First-principles data

At the r²SCAN with a full core hole level, an O atom (of a hydroxyl; neighbours In at 2.18 Å (which has 6 O), In at 2.23 Å (5 O), In at 2.32 Å (5 O); H at 0.998 Å; 1.0 Å from the defect) at interstitial H (charge +1; as a hydroxyl; nearest metals In at 2.6 Å, Ga at 2.7 Å, In at 2.7 Å, In at 2.9 Å and In at 3.0 Å) in amorphous In-Ga-Zn oxide (In:Ga:Zn = 3:1:1) (1 eV broadening, energy scale calibrated to ZnO's measured peak) (remark: such values missed their lab check; a learned potential made the glass) shows an onset of the O K-edge absorption (where the cross-section reaches 0.25 Mb) of 533.23 eV, a centroid of the O K-edge absorption (over 528 to 548 eV) of 539.50 eV, a peak energy of the O K-edge absorption (1st of 3 peaks) of 534.4 eV, a peak energy of the O K-edge absorption (2nd of 3 peaks) of 537.9 eV and a peak energy of the O K-edge absorption (3rd of 3 peaks) of 539.6 eV.
According to r²SCAN with a full core hole, an O atom (neighbours Zn at 2.04 Å (which has 5 O), In at 2.10 Å (5 O), In at 2.18 Å (5 O), In at 2.28 Å (5 O); 2.36 Å from the defect) at an O vacancy (charge +2; the missing O was bonded to 4 In; nearest metals In at 2.3 Å, In at 2.4 Å, In at 2.5 Å, In at 2.6 Å and Ga at 3.5 Å) in amorphous In-Ga-Zn oxide (In:Ga:Zn = 3:1:2) (1 eV broadening, energy scale calibrated to ZnO's measured peak) (remark: such values missed their lab check; a learned potential made the glass) has an onset of the O K-edge absorption (where the cross-section reaches 0.25 Mb) of 531.47 eV, a centroid of the O K-edge absorption (over 528 to 548 eV) of 538.45 eV, a peak energy of the O K-edge absorption (1st of 4 peaks) of 532.7 eV, a peak energy of the O K-edge absorption (2nd of 4 peaks) of 535.8 eV, a peak energy of the O K-edge absorption (3rd of 4 peaks) of 538.8 eV and a peak energy of the O K-edge absorption (4th of 4 peaks) of 545.8 eV.
At the r²SCAN with half a core hole level, an O atom (of a hydroxyl; neighbours Zn at 1.94 Å (which has 4 O), Zn at 2.01 Å (4 O), Zn at 2.10 Å (4 O); H at 0.994 Å; 0.99 Å from the defect) at interstitial H (charge +1; as a hydroxyl; nearest metals Zn at 2.5 Å, Ga at 2.5 Å, Zn at 2.5 Å, Zn at 2.6 Å and Zn at 2.7 Å) in non-crystalline Ga-Zn oxide of metal composition Ga:Zn = 1:5 (smeared by 1 eV, energy axis anchored to the peak position measured for ZnO) (remark: such values missed their lab check; a learned potential made the glass) shows an onset of the O K-edge absorption (where the cross-section reaches 0.25 Mb) of 533.74 eV, a centroid of the O K-edge absorption (over 528 to 548 eV) of 540.56 eV, a peak energy of the O K-edge absorption (1st of 3 peaks) of 535.6 eV, a peak energy of the O K-edge absorption (2nd of 3 peaks) of 540.9 eV and a peak energy of the O K-edge absorption (3rd of 3 peaks) of 546.0 eV.
At the r²SCAN with half a core hole level, a random O atom in amorphous In-Ga oxide (In:Ga = 1:1) (defect-free) (remark: such values missed their lab check; a learned potential made the glass) shows an onset of the O K-edge absorption (where the cross-section reaches 0.25 Mb, with 1 eV broadening, calibrated to ZnO's measured peak, mean over the 7 sites where it's bonded to 3 In) of 531.28 eV, an onset of the O K-edge absorption (where the cross-section reaches 0.25 Mb, with 1 eV broadening, calibrated to ZnO's measured peak, mean over the 6 sites where it's bonded to 3 In and 1 Ga) of 531.96 eV, an onset of the O K-edge absorption (where the cross-section reaches 0.25 Mb, with 1 eV broadening, calibrated to ZnO's measured peak, mean over the 3 sites where it's bonded to 4 In) of 531.66 eV, an onset of the O K-edge absorption (where the cross-section reaches 0.25 Mb, with 1 eV broadening, calibrated to ZnO's measured peak, mean over the 17 sites where it's bonded to 1 In and 2 Ga) of 532.34 eV, a centroid of the O K-edge absorption (over 528 to 548 eV, with 1 eV broadening, calibrated to ZnO's measured peak, mean over 64 sites) of 538.84 eV and a centroid of the O K-edge absorption (over 528 to 548 eV, with 1 eV broadening, calibrated to ZnO's measured peak, lowest of 64 sites) of 537.95 eV.
At the LAK with a full core hole on r²SCAN geometries level, an O atom (neighbours Zn at 1.84 Å (which has 3 O), Zn at 1.98 Å (4 O), Zn at 2.00 Å (4 O), Zn at 2.02 Å (4 O); 3.3 Å from the defect) at an O vacancy (charge +2; the missing O was bonded to 4 Zn; nearest metals Zn at 2.4 Å, Zn at 2.5 Å, Zn at 2.7 Å, Zn at 2.8 Å and Zn at 3.2 Å) in amorphous Ga-Zn oxide (Ga:Zn = 1:2) (1 eV broadening, energy scale calibrated to ZnO's measured peak) (remark: such values missed their lab check; a learned potential made the glass) shows an onset of the O K-edge absorption (where the cross-section reaches 0.25 Mb) of 531.68 eV, a centroid of the O K-edge absorption (over 528 to 548 eV) of 538.78 eV, a peak energy of the O K-edge absorption (1st of 2 peaks) of 536.1 eV and a peak energy of the O K-edge absorption (2nd of 2 peaks) of 545.5 eV.
At the LAK with a full core hole on r²SCAN geometries level, an O atom (neighbours Zn at 2.04 Å (which has 4 O), In at 2.06 Å (4 O), In at 2.13 Å (4 O); 1.87 Å from the defect) at an O vacancy (charge +2; the missing O was bonded to 4 In; nearest metals In at 2.1 Å, In at 2.2 Å, In at 2.4 Å, In at 2.8 Å and Zn at 3.0 Å) in amorphous In-Zn oxide (In:Zn = 1:2) (1 eV broadening, energy scale calibrated to ZnO's measured peak) (remark: such values missed their lab check; a learned potential made the glass; includes a lasting rearrangement of the glass) shows an onset of the O K-edge absorption (where the cross-section reaches 0.25 Mb) of 531.09 eV, a centroid of the O K-edge absorption (over 528 to 548 eV) of 538.34 eV, a peak energy of the O K-edge absorption (1st of 3 peaks) of 532.3 eV, a peak energy of the O K-edge absorption (2nd of 3 peaks) of 537.0 eV and a peak energy of the O K-edge absorption (3rd of 3 peaks) of 545.5 eV.
According to LAK with a full core hole on r²SCAN geometries, an O atom (of a hydroxyl; neighbours In at 2.20 Å (which has 6 O), In at 2.20 Å (7 O), In at 2.48 Å (6 O); H at 0.989 Å; 0.99 Å from the defect) at interstitial H (charge +1; as a hydroxyl; nearest metals In at 2.5 Å, In at 2.6 Å, Ga at 2.6 Å, In at 3.0 Å and In at 3.3 Å) in non-crystalline In-Ga oxide of metal composition In:Ga = 2:1 (smeared by 1 eV, energy axis anchored to the peak position measured for ZnO) (remark: such values missed their lab check; a learned potential made the glass) has an onset of the O K-edge absorption (where the cross-section reaches 0.25 Mb) of 533.48 eV, a centroid of the O K-edge absorption (over 528 to 548 eV) of 539.23 eV, a peak energy of the O K-edge absorption (1st of 3 peaks) of 535.1 eV, a peak energy of the O K-edge absorption (2nd of 3 peaks) of 536.7 eV and a peak energy of the O K-edge absorption (3rd of 3 peaks) of 538.5 eV.
At the r²SCAN with half a core hole level, an O atom (neighbours Ga at 1.86 Å (which has 4 O), Ga at 1.87 Å (3 O), In at 2.27 Å (6 O); 2.2 Å from the defect) at an O vacancy (charge 0; the missing O was bonded to 1 In and 2 Ga; nearest metals Ga at 1.2 Å, In at 2.2 Å, Ga at 2.6 Å, Ga at 2.8 Å and Ga at 3.5 Å) in amorphous In-Ga oxide (In:Ga = 1:2) (1 eV broadening, energy scale calibrated to ZnO's measured peak) (remark: such values missed their lab check; a learned potential made the glass) shows an onset of the O K-edge absorption (where the cross-section reaches 0.25 Mb) of 531.91 eV, a centroid of the O K-edge absorption (over 528 to 548 eV) of 538.54 eV, a peak energy of the O K-edge absorption (1st of 4 peaks) of 533.4 eV, a peak energy of the O K-edge absorption (2nd of 4 peaks) of 535.2 eV, a peak energy of the O K-edge absorption (3rd of 4 peaks) of 536.6 eV and a peak energy of the O K-edge absorption (4th of 4 peaks) of 539.7 eV.
According to r²SCAN with half a core hole, an O atom (neighbours Ga at 1.95 Å (which has 5 O), In at 2.14 Å (5 O), In at 2.16 Å (6 O), In at 2.20 Å (6 O)) in amorphous multicomponent oxide with In, Ga and Zn cations in a mole ratio of 4:1:1 (quenched structure 5, no defects, broadening of 1 eV, energy axis shifted so the ZnO peak matches experiment) (remark: such values missed their lab check; a learned potential made the glass) has an onset of the O K-edge absorption (where the cross-section reaches 0.25 Mb) of 532.09 eV, a centroid of the O K-edge absorption (over 528 to 548 eV) of 538.91 eV, a peak energy of the O K-edge absorption (1st of 3 peaks) of 533.8 eV, a peak energy of the O K-edge absorption (2nd of 3 peaks) of 535.3 eV and a peak energy of the O K-edge absorption (3rd of 3 peaks) of 540.5 eV.
According to r²SCAN with a full core hole, an O atom (neighbours Zn at 2.06 Å (which has 5 O), In at 2.15 Å (5 O), In at 2.24 Å (6 O), In at 2.40 Å (5 O); 3.84 Å from the defect) at an O vacancy (charge 0; the missing O was bonded to 4 In; nearest metals In at 1.8 Å, In at 2.0 Å, In at 2.8 Å, In at 2.8 Å and In at 3.7 Å) in amorphous In-Zn oxide (In:Zn = 5:1) (1 eV broadening, energy scale calibrated to ZnO's measured peak) (remark: such values missed their lab check; a learned potential made the glass; the structure isn't a minimum in HSE06; it may ionize in a larger cell; includes a lasting rearrangement of the glass) has an onset of the O K-edge absorption (where the cross-section reaches 0.25 Mb) of 531.33 eV, a centroid of the O K-edge absorption (over 528 to 548 eV) of 538.26 eV, a peak energy of the O K-edge absorption (1st of 3 peaks) of 532.7 eV, a peak energy of the O K-edge absorption (2nd of 3 peaks) of 534.3 eV and a peak energy of the O K-edge absorption (3rd of 3 peaks) of 535.9 eV.
At the r²SCAN with half a core hole level, an O atom (of a hydroxyl; neighbours In at 2.18 Å (which has 5 O), In at 2.26 Å (5 O), In at 2.28 Å (5 O); H at 0.999 Å; 1.0 Å from the defect) at interstitial H (charge +1; as a hydroxyl; nearest metals In at 2.5 Å, In at 2.5 Å, Zn at 2.6 Å, In at 2.7 Å and In at 2.7 Å) in low-density non-crystalline InGaZnO4 (mass density 4.75 g/cm³) (smeared by 1 eV, energy axis anchored to the peak position measured for ZnO) (remark: such values missed their lab check; a learned potential made the glass) shows an onset of the O K-edge absorption (where the cross-section reaches 0.25 Mb) of 533.23 eV, a centroid of the O K-edge absorption (over 528 to 548 eV) of 540.01 eV, a peak energy of the O K-edge absorption (1st of 2 peaks) of 534.8 eV and a peak energy of the O K-edge absorption (2nd of 2 peaks) of 539.7 eV.
According to r²SCAN with a full core hole, an O atom (neighbours Ga at 1.88 Å (which has 4 O), Ga at 1.89 Å (4 O), Ga at 1.98 Å (4 O); 2.21 Å from the defect) at an O vacancy (charge +2; the missing O was bonded to 1 In and 2 Ga; nearest metals Ga at 2.1 Å, Ga at 2.4 Å, In at 2.5 Å, Ga at 3.6 Å and Ga at 3.6 Å) in non-crystalline In-Ga oxide of metal composition In:Ga = 1:5 (smeared by 1 eV, energy axis anchored to the peak position measured for ZnO) (remark: such values missed their lab check; a learned potential made the glass; includes a lasting rearrangement of the glass) has an onset of the O K-edge absorption (where the cross-section reaches 0.25 Mb) of 532.52 eV, a centroid of the O K-edge absorption (over 528 to 548 eV) of 538.22 eV, a peak energy of the O K-edge absorption (1st of 2 peaks) of 533.9 eV and a peak energy of the O K-edge absorption (2nd of 2 peaks) of 538.4 eV.
At the LAK with a full core hole on r²SCAN geometries level, an O atom (of a hydroxyl; neighbours In at 2.13 Å (which has 6 O), Ga at 2.20 Å (5 O), In at 2.25 Å (6 O); H at 0.974 Å; 0.97 Å from the defect) at interstitial H (charge +1; as a hydroxyl; nearest metals Ga at 2.2 Å, In at 2.6 Å, In at 2.6 Å, In at 2.7 Å and In at 2.7 Å) in non-crystalline In-Ga oxide of metal composition In:Ga = 3:1 (smeared by 1 eV, energy axis anchored to the peak position measured for ZnO) (remark: such values missed their lab check; a learned potential made the glass) shows an onset of the O K-edge absorption (where the cross-section reaches 0.25 Mb) of 533.42 eV, a centroid of the O K-edge absorption (over 528 to 548 eV) of 539.80 eV, a peak energy of the O K-edge absorption (1st of 4 peaks) of 535.3 eV, a peak energy of the O K-edge absorption (2nd of 4 peaks) of 537.5 eV, a peak energy of the O K-edge absorption (3rd of 4 peaks) of 540.1 eV and a peak energy of the O K-edge absorption (4th of 4 peaks) of 542.2 eV.
According to LAK with a full core hole on r²SCAN geometries, an O atom (neighbours Ga at 2.00 Å (which has 6 O), Zn at 2.02 Å (4 O), In at 2.19 Å (6 O), In at 2.19 Å (5 O)) in amorphous multicomponent oxide with In, Ga and Zn cations in a mole ratio of 1:2:1 (quenched structure 8, no defects, broadening of 1 eV, energy axis shifted so the ZnO peak matches experiment) (remark: such values missed their lab check; a learned potential made the glass) has an onset of the O K-edge absorption (where the cross-section reaches 0.25 Mb) of 532.11 eV, a centroid of the O K-edge absorption (over 528 to 548 eV) of 538.34 eV, a peak energy of the O K-edge absorption (1st of 3 peaks) of 534.5 eV, a peak energy of the O K-edge absorption (2nd of 3 peaks) of 538.1 eV and a peak energy of the O K-edge absorption (3rd of 3 peaks) of 540.0 eV.
At the r²SCAN with a full core hole level, an O atom (neighbours In at 2.10 Å (which has 6 O), In at 2.18 Å (5 O), In at 2.21 Å (5 O), In at 2.24 Å (6 O)) in amorphous form of In2O3 (quenched structure 7, no defects, broadening of 1 eV, energy axis shifted so the ZnO peak matches experiment) (remark: such values missed their lab check; a learned potential made the glass) shows an onset of the O K-edge absorption (where the cross-section reaches 0.25 Mb) of 531.57 eV, a centroid of the O K-edge absorption (over 528 to 548 eV) of 538.26 eV, a peak energy of the O K-edge absorption (1st of 3 peaks) of 533.9 eV, a peak energy of the O K-edge absorption (2nd of 3 peaks) of 536.5 eV and a peak energy of the O K-edge absorption (3rd of 3 peaks) of 543.2 eV.
According to r²SCAN with half a core hole, an O atom (neighbours Ga at 1.93 Å (which has 4 O), Zn at 1.97 Å (4 O), Ga at 2.01 Å (5 O), Zn at 2.19 Å (5 O)) in amorphous multicomponent oxide with In, Ga and Zn cations in a mole ratio of 2:1:3 (quenched structure 2, no defects, broadening of 1 eV, energy axis shifted so the ZnO peak matches experiment) (remark: such values missed their lab check; a learned potential made the glass) has an onset of the O K-edge absorption (where the cross-section reaches 0.25 Mb) of 532.85 eV, a centroid of the O K-edge absorption (over 528 to 548 eV) of 538.87 eV, a peak energy of the O K-edge absorption (1st of 2 peaks) of 535.0 eV and a peak energy of the O K-edge absorption (2nd of 2 peaks) of 539.3 eV.
At the r²SCAN with a full core hole level, an O atom (neighbours Zn at 1.95 Å (which has 4 O), Ga at 1.98 Å (5 O), Zn at 2.08 Å (4 O), In at 2.48 Å (6 O)) in amorphous multicomponent oxide with In, Ga and Zn cations in a mole ratio of 1:1:2 (quenched structure 6, no defects, broadening of 1 eV, energy axis shifted so the ZnO peak matches experiment) (remark: such values missed their lab check; a learned potential made the glass) shows an onset of the O K-edge absorption (where the cross-section reaches 0.25 Mb) of 531.94 eV, a centroid of the O K-edge absorption (over 528 to 548 eV) of 538.33 eV, a peak energy of the O K-edge absorption (1st of 2 peaks) of 533.8 eV and a peak energy of the O K-edge absorption (2nd of 2 peaks) of 545.5 eV.
At the r²SCAN with half a core hole level, an O atom (neighbours Zn at 1.96 Å (which has 4 O), Zn at 2.00 Å (5 O), In at 2.14 Å (4 O), In at 2.42 Å (6 O)) in non-crystalline In-Zn oxide of metal composition In:Zn = 2:1 (quenched structure 7, no defects, broadening of 1 eV, energy axis shifted so the ZnO peak matches experiment) (remark: such values missed their lab check; a learned potential made the glass) shows an onset of the O K-edge absorption (where the cross-section reaches 0.25 Mb) of 531.27 eV, a centroid of the O K-edge absorption (over 528 to 548 eV) of 538.33 eV, a peak energy of the O K-edge absorption (1st of 3 peaks) of 534.5 eV, a peak energy of the O K-edge absorption (2nd of 3 peaks) of 537.6 eV and a peak energy of the O K-edge absorption (3rd of 3 peaks) of 540.1 eV.
At the r²SCAN with half a core hole level, an O atom (of a hydroxyl; neighbours Ga at 1.84 Å (which has 4 O), Zn at 2.05 Å (4 O); H at 0.981 Å; 0.98 Å from the defect) at interstitial H (charge +1; as a hydroxyl; nearest metals Ga at 2.4 Å, Zn at 2.5 Å, Ga at 3.1 Å, Ga at 3.2 Å and Ga at 3.3 Å) in amorphous multicomponent oxide with In, Ga and Zn cations in a mole ratio of 1:4:1 (smeared by 1 eV, energy axis anchored to the peak position measured for ZnO) (remark: such values missed their lab check; a learned potential made the glass; includes a lasting rearrangement of the glass) shows an onset of the O K-edge absorption (where the cross-section reaches 0.25 Mb) of 534.14 eV, a centroid of the O K-edge absorption (over 528 to 548 eV) of 540.31 eV, a peak energy of the O K-edge absorption (1st of 2 peaks) of 538.4 eV and a peak energy of the O K-edge absorption (2nd of 2 peaks) of 540.1 eV.
At the r²SCAN with half a core hole level, an O atom (neighbours Zn at 1.85 Å (which has 3 O), Zn at 1.89 Å (4 O), Zn at 1.89 Å (4 O); 3.74 Å from the defect) at an O vacancy (charge 0; the missing O was bonded to 1 In and 3 Zn; nearest metals Zn at 1.8 Å, Zn at 1.9 Å, In at 2.2 Å, Zn at 2.8 Å and Zn at 3.4 Å) in amorphous In-Zn oxide (In:Zn = 1:3) (1 eV broadening, energy scale calibrated to ZnO's measured peak) (remark: such values missed their lab check; a learned potential made the glass) shows an onset of the O K-edge absorption (where the cross-section reaches 0.25 Mb) of 531.49 eV, a centroid of the O K-edge absorption (over 528 to 548 eV) of 538.88 eV, a peak energy of the O K-edge absorption (1st of 4 peaks) of 534.7 eV, a peak energy of the O K-edge absorption (2nd of 4 peaks) of 536.8 eV, a peak energy of the O K-edge absorption (3rd of 4 peaks) of 539.5 eV and a peak energy of the O K-edge absorption (4th of 4 peaks) of 543.7 eV.
At the LAK with a full core hole on r²SCAN geometries level, the mean spectrum of 8 random O atoms in amorphous In-Ga-Zn oxide (In:Ga:Zn = 3:2:1) (defect-free, quenched sample 8, 1 eV broadening, energy scale calibrated to ZnO's measured peak) (remark: such values missed their lab check; a learned potential made the glass) shows an onset of the O K-edge absorption (where the cross-section reaches 0.25 Mb) of 532.08 eV, a centroid of the O K-edge absorption (over 528 to 548 eV) of 538.61 eV, a peak energy of the O K-edge absorption (1st of 2 peaks) of 534.5 eV and a peak energy of the O K-edge absorption (2nd of 2 peaks) of 537.6 eV.
At the r²SCAN with a full core hole level, an O atom (of a hydroxyl; neighbours Zn at 1.99 Å (which has 4 O), In at 2.12 Å (6 O), In at 2.55 Å (6 O); H at 0.985 Å; 0.98 Å from the defect) at interstitial H (charge +1; as a hydroxyl; nearest metals Zn at 2.5 Å, Zn at 2.7 Å, Ga at 2.8 Å, In at 2.8 Å and In at 2.9 Å) in amorphous multicomponent oxide with In, Ga and Zn cations in a mole ratio of 2:2:1 (smeared by 1 eV, energy axis anchored to the peak position measured for ZnO) (remark: such values missed their lab check; a learned potential made the glass) shows an onset of the O K-edge absorption (where the cross-section reaches 0.25 Mb) of 533.40 eV, a centroid of the O K-edge absorption (over 528 to 548 eV) of 539.31 eV and a peak energy of the O K-edge absorption (the only peak) of 538.4 eV.
According to r²SCAN with half a core hole, an O atom (neighbours Zn at 1.96 Å (which has 4 O), In at 2.09 Å (4 O), In at 2.14 Å (6 O), Zn at 2.22 Å (5 O)) in amorphous In-Zn oxide (In:Zn = 1:1) (defect-free, quenched sample 5, 1 eV broadening, energy scale calibrated to ZnO's measured peak) (remark: such values missed their lab check; a learned potential made the glass) has an onset of the O K-edge absorption (where the cross-section reaches 0.25 Mb) of 531.13 eV, a centroid of the O K-edge absorption (over 528 to 548 eV) of 538.54 eV, a peak energy of the O K-edge absorption (1st of 5 peaks) of 535.0 eV, a peak energy of the O K-edge absorption (2nd of 5 peaks) of 536.7 eV, a peak energy of the O K-edge absorption (3rd of 5 peaks) of 538.2 eV and a peak energy of the O K-edge absorption (4th of 5 peaks) of 540.3 eV.
According to LAK with a full core hole on r²SCAN geometries, an O atom (neighbours Ga at 1.83 Å (which has 5 O), Zn at 2.09 Å (5 O), In at 2.10 Å (6 O)) in amorphous In-Ga-Zn oxide (In:Ga:Zn = 2:3:1) (defect-free, quenched sample 5, 1 eV broadening, energy scale calibrated to ZnO's measured peak) (remark: such values missed their lab check; a learned potential made the glass) has an onset of the O K-edge absorption (where the cross-section reaches 0.25 Mb) of 531.34 eV, a centroid of the O K-edge absorption (over 528 to 548 eV) of 538.58 eV, a peak energy of the O K-edge absorption (1st of 4 peaks) of 534.6 eV, a peak energy of the O K-edge absorption (2nd of 4 peaks) of 540.0 eV, a peak energy of the O K-edge absorption (3rd of 4 peaks) of 541.9 eV and a peak energy of the O K-edge absorption (4th of 4 peaks) of 545.9 eV.
At the LAK with a full core hole on r²SCAN geometries level, an O atom (neighbours Ga at 1.84 Å (which has 4 O), Zn at 1.94 Å (4 O), Zn at 2.20 Å (5 O), Zn at 2.40 Å (5 O); 3.26 Å from the defect) at an O vacancy (charge +2; the missing O was bonded to 2 In and 2 Zn; nearest metals Zn at 2.4 Å, In at 2.6 Å, Zn at 2.6 Å, In at 2.7 Å and In at 3.3 Å) in amorphous multicomponent oxide with In, Ga and Zn cations in a mole ratio of 5:1:3 (smeared by 1 eV, energy axis anchored to the peak position measured for ZnO) (remark: such values missed their lab check; a learned potential made the glass; includes a lasting rearrangement of the glass) shows an onset of the O K-edge absorption (where the cross-section reaches 0.25 Mb) of 531.35 eV, a centroid of the O K-edge absorption (over 528 to 548 eV) of 538.25 eV, a peak energy of the O K-edge absorption (1st of 2 peaks) of 534.8 eV and a peak energy of the O K-edge absorption (2nd of 2 peaks) of 537.6 eV.
According to r²SCAN with a full core hole, an O atom (neighbours Ga at 1.79 Å (which has 4 O), Ga at 1.82 Å (4 O), Zn at 2.10 Å (5 O); 3.01 Å from the defect) at an O vacancy (charge +2; the missing O was bonded to 3 Ga; nearest metals Ga at 2.0 Å, Ga at 2.5 Å, Ga at 3.1 Å, Ga at 3.5 Å and Ga at 3.5 Å) in non-crystalline Ga-Zn oxide of metal composition Ga:Zn = 2:1 (smeared by 1 eV, energy axis anchored to the peak position measured for ZnO) (remark: such values missed their lab check; a learned potential made the glass) has an onset of the O K-edge absorption (where the cross-section reaches 0.25 Mb) of 532.24 eV, a centroid of the O K-edge absorption (over 528 to 548 eV) of 538.59 eV, a peak energy of the O K-edge absorption (1st of 3 peaks) of 534.8 eV, a peak energy of the O K-edge absorption (2nd of 3 peaks) of 539.3 eV and a peak energy of the O K-edge absorption (3rd of 3 peaks) of 545.0 eV.
According to LAK with a full core hole on r²SCAN geometries, an O atom (neighbours Ga at 1.87 Å (which has 4 O), Ga at 1.88 Å (4 O), Ga at 2.07 Å (5 O)) in non-crystalline Ga-Zn oxide of metal composition Ga:Zn = 1:1 (quenched structure 4, no defects, broadening of 1 eV, energy axis shifted so the ZnO peak matches experiment) (remark: such values missed their lab check; a learned potential made the glass) has an onset of the O K-edge absorption (where the cross-section reaches 0.25 Mb) of 532.83 eV, a centroid of the O K-edge absorption (over 528 to 548 eV) of 538.44 eV and a peak energy of the O K-edge absorption (the only peak) of 534.9 eV.